crystal & symmetry & system & theory & remark & formation energy [eV] \\
\hline
ordered In₀.₂Ga₀.₄Al₀.₄N & Cm, #8 & neutral vacant N site (next to 3 Ga and 1 In), 30 atoms per supercell, pure elements as reference & WC & doubtful: it includes the strain energy of another functional's geometry & 3.00 \\